First-principles data

DFT (PBE) predicts that CaMg2Sb2 (P-3m1) has a static dielectric constant of 17.6.

vdW-DF-cx gives Ba2TiNbO6 (P4/mmm) (+2% uniaxial strain along [100]) an atomic volume of 13.4 A^3/atom.